{"formula": "Hf₂O₈SiTi", "sg": "P2/m, No. 10", "case": "at 6 GPa", "xc": "rev-vdW-DF2", "hole mass (harmonic mean over directions) [m_e]": 1.841}
{"formula": "ordered Cd₀.₄Mg₀.₆S₀.₆Se₀.₄", "sg": "Imm2, No. 44", "case": "-1.6% equibiaxial strain in (010)", "xc": "DFT (r2SCAN)", "hole mass (harmonic mean over directions) [m_e]": 0.552, "energy relative to the unstrained cell [meV/atom]": 3.621, "mean in-plane stress, positive in tension [GPa]": -1.368}
{"formula": "Cs2SCl2Br4", "sg": "I4/mmm", "xc": "DFT-PBEsol", "remark": "doubtful", "hole mass (harmonic mean over directions) [m_e]": 0.955}
{"formula": "BiI₆InK₂", "sg": "R3, No. 146", "xc": "TASK", "hole mass (harmonic mean over directions) [m_e]": 0.290}
{"formula": "O₁₄P₅Sb₃", "sg": "P1̄, No. 2", "xc": "DFT (r2SCAN)", "remark": "doubtful", "hole mass (harmonic mean over directions) [m_e]": 3.536}
{"formula": "La₃O₆Y", "sg": "R3̄, No. 148", "xc": "DFT-PBEsol", "remark": "doubtful", "hole mass (harmonic mean over directions) [m_e]": 1.930}
{"formula": "BaIn₂O₄", "sg": "R3̄m, No. 166", "case": "+5.4% [11̄00]/[112̄0] shear strain", "xc": "rev-vdW-DF2", "remark": "doubtful", "hole mass (harmonic mean over directions) [m_e]": 2.588}
{"formula": "ordered ZnS₀.₂₅Se₀.₅Te₀.₂₅", "sg": "I4̄2m, No. 121", "xc": "DFT-PBEsol", "hole mass (harmonic mean over directions) [m_e]": 0.258, "shear modulus (Hill average) [GPa]": 28.68, "Young's modulus (Hill average) [GPa]": 74.84, "elastic constant C11 [GPa]": 87.93, "elastic constant C12 [GPa]": 51.60}
{"formula": "FLi₃O₄S", "sg": "P4̄3m, No. 215", "xc": "TPSS", "remark": "doubtful", "hole mass (harmonic mean over directions) [m_e]": 4.306}
{"formula": "Cd5ZnSTe5", "sg": "P3m1", "xc": "r2SCAN+SOC", "hole mass (harmonic mean over directions) [m_e]": 0.202}
{"formula": "SiGeS4", "sg": "I-4", "case": "-1% biaxial strain in the (100) plane", "xc": "DFT (r2SCAN)", "remark": "doubtful", "hole mass (harmonic mean over directions) [m_e]": 1.161}
{"formula": "Hg₂S₂SeZn", "sg": "Cmc2₁, No. 36", "xc": "DFT (r2SCAN)", "hole mass (harmonic mean over directions) [m_e]": 0.186}
{"formula": "Sr3Al3Ge2TaO14", "sg": "P321", "case": "on the lattice of Sr3Ga3Ge2TaO14", "xc": "hybrid DFT (HSE06)", "remark": "doubtful", "hole mass (harmonic mean over directions) [m_e]": 2.831}
{"formula": "AlO₄W", "sg": "C2/m, No. 12", "xc": "r2SCAN-L", "remark": "doubtful", "hole mass (harmonic mean over directions) [m_e]": 5.826}
{"formula": "Ag2MgSiO4", "sg": "I-4", "case": "at 4 GPa", "xc": "WC", "remark": "doubtful", "hole mass (harmonic mean over directions) [m_e]": 2.323}
{"formula": "tungsten trioxide", "sg": "P4/nmm, No. 129", "case": "+4.5% [100]/[001] shear strain", "xc": "DFT (LDA)", "remark": "doubtful", "hole mass (harmonic mean over directions) [m_e]": 1.506}